First-principles data

AuIn2 in Fm-3m, -3% biaxial strain in the (001) plane by PBEsol+D3(BJ) -> density of electronic states g(E) within roughly 0.2 eV on either side of the Fermi level 0.316 states/eV per atom, average Fermi velocity 11.79 10⁵ m/s, avg. in-plane stress (+ = tension) -2.839 GPa
tetragonal WHfSi in I4mm by DFT (PBEsol) -> density of electronic states g(E) within roughly 0.2 eV on either side of the Fermi level 0.460 states/eV per atom, average Fermi velocity 4.239 10⁵ m/s, Voigt–Reuss–Hill shear modulus 80.45 GPa, Young's modulus (Voigt–Reuss–Hill average) 211.3 GPa, stiffness matrix element C11 304.6 GPa, stiffness matrix element C12 139.1 GPa